gaseous InMe(OtBu), name: (tert-butoxo)(methyl)indium
functional: CCSD(T)//ωB97X-D3(BJ)
remark: not checked against measurements
first vertical ionization energy: 7.21 eV
adiabatic ionization potential: 6.33 eV
vertical first electron affinity: 1.41 eV
adiabatic electron affinity: 1.82 eV
anion VDE: 2.02 eV